Simulation summary

* tantalum silicide (TaSi2) (space group P6222), Ta(Si) defect: PBEsol + dilute-defect thermodynamics with r²SCAN vibrations (remark: not checked against measurements) log₁₀ of the thermal-equilibrium defect concentration per lattice site at 400 °C at exact stoichiometry -22.3, lg cd at thermal equilibrium, 400 °C, +0.2 at.% Si off stoichiometry, cd per lattice site -41.6, lg cd at thermal equilibrium, 400 °C, +0.2 at.% Ta off stoichiometry, cd per lattice site -2.7
* molybdenum silicide (Mo5Si3) (space group I4/mcm), Si(Mo) defect, site of multiplicity 4 and symmetry -42m: PBEsol + dilute-defect thermodynamics with r²SCAN vibrations (remark: not checked against measurements) log₁₀ of the thermal-equilibrium defect concentration per lattice site at 400 °C at exact stoichiometry -9.0, lg cd at thermal equilibrium, 400 °C, +0.2 at.% Mo off stoichiometry, cd per lattice site -15.3, lg cd at thermal equilibrium, 400 °C, +0.2 at.% Si off stoichiometry, cd per lattice site -2.7